Computed values

Hf replacing Sc (Hf_Sc) in trigonal CaScPt2Ga2 [P-3m1] (substitution level 1/6) was studied in PBEsol, where its energy of substitution equals 0.3 eV.

tetragonal Ca2PtAu [P4/mmm] was studied in OFR2 (remark: doubtful), where its DOS near EF (about ±0.2 eV) equals 0.409 states/eV per atom.

cubic Mn4CuS8 [F-43m] was studied in HSE06 (remark: not the ground state), where its DOS near EF (about ±0.4 eV) equals 0.238 states/eV per atom, its electron spin polarization in an energy window around EF equals 99.81 % and its largest local magnetic moment (spin contribution) equals 3.669 μB.

rhombohedral RuCuZn2 [R-3m] was studied in SevenNet-l3i5 (machine-learned potential), where its bulk elastic modulus equals 150 GPa.

Within PBEsol+U, Co replacing Si (Co_Si) in γ-Mg2SiO4 (substitution level 1/8) is found to have a total spin magnetic moment of the cell of 5.001 μB and a largest local magnetic moment (spin contribution) of 3.196 μB.

The (001) surface of KHSeO3 [P-1] (11.7 Å film) was studied in HISS, where its theoretical Eg (direct) equals 6.439 eV.

Within HSE06, the (100) surface plane of orthorhombic SrSeO3 [Pnma] (12.5 Å thick) is found to have a mean distance to the closest neighbouring atom of 1.876 angstrom, an extent of the slab's atomic coordinates along the surface normal of 10.86 angstrom and a closest atom–atom distance of 1.671 angstrom.

Within SCAN, cubic MgRhPdGa [F-43m] is found to have a DOS near EF (about ±0.4 eV) of 0.375 states/eV per atom.

Within HSE06, the (010) surface plane of imiterite (Ag2HgS2) (3.9 Å thick) is found to have an electron affinity of 3.6 eV.

Within HSE06, the (100) surface of CuInSn [P4/nmm] (11.2 Å film) (remark: doubtful: it includes the strain energy of another functional's geometry) is found to have an E_surf of 0.6 J m-2.

The (100) surface plane of tetragonal WSi2C3 [I-4m2] (6.2 Å thick) was studied in PET-OMat-S (machine-learned potential), where its E_surf equals 1.9 J m-2.

Within HSE06, a neutral S-on-Te antisite (S_Te) (site 3 of 6) in rhombohedral ordered CdS0.125Se0.125Te0.75 [R3m] (48 atoms per supercell, pure elements as reference) (remark: doubtful: it includes the strain energy of another functional's geometry) is found to have an energy of formation of -0.3 eV.

A freestanding sheet of monoclinic Mg2NiBr6 [C2/m] (1L) was studied in rVV10, where its valence band maximum below the vacuum level equals 6.6 eV.

Within HSE06, the (010) surface plane of monoclinic Ta2NiGe [P2_1/m] (3.6 Å thick) is found to have an E_vac − EF of 4.1 eV.

The (010) surface of SrSbO2Cl [P21/m] (4.2 Å film) was studied in HSEsol, where its valence band maximum below the vacuum level equals 6.7 eV.

A freestanding sheet of rhombohedral SrI2 [R-3m] (1L) was studied in HISS, where its theoretical band gap equals 5.7 eV.

Within rSCAN, Si replacing Ga (Si_Ga) (next to 3 As and 1 P) in orthorhombic Ga3Al3P2As4 [Pmm2] (substitution level 1/6) (remark: doubtful: it includes the strain energy of another functional's geometry) is found to have an energy of substitution of 1.8 eV.

Within N12-SX, Zr3NiCu2Al3 [P31m] is found to have a DOS near EF (about ±0.4 eV) of 0.386 states/eV per atom.

Within mBEEF, a neutral vacancy on the Sn sublattice (V_Sn) (11-fold site) in rhombohedral Mg2Pd3Sn2 [R3m] (supercell of 28 atoms) is found to have a DOS near EF (about ±0.4 eV) of 0.320 states/eV per atom.

A neutral Si vacancy in SrAg2Si2 [I4/mmm] (25-atom cell, from the pure elements) was studied in LDA (remark: doubtful: it includes the strain energy of another functional's geometry), where its energy of formation equals 1.9 eV.

Within PBEsol, orthorhombic Nb2B3 [Cmcm] is found to have a DOS near EF (about ±0.2 eV) of 0.276 states/eV per atom.

Ti3Fe5RuSiGe2 [Cm] was studied in PBEsol, where its shear sound speed (polycrystalline) equals 4.130 km/s and its Debye characteristic temperature from elastic data equals 599.5 K.

A neutral Se-on-S antisite (site 2 of 2) in Pb8S4Se3Te [P-1] (32-atom cell) was studied in GW (G0W0@r²SCAN), where its theoretical max. energy gap near EF equals 0.756 eV and its theoretical energy gap between occupied and unoccupied states equals 0.756 eV.

Within r2SCAN, the (11-20) surface of LaLuO3 [P3m1] (5.6 Å film) is found to have a mean distance to the closest neighbouring atom of 2.180 angstrom, an extent of the slab's atomic coordinates along the surface normal of 4.567 angstrom and a closest atom–atom distance of 2.006 angstrom.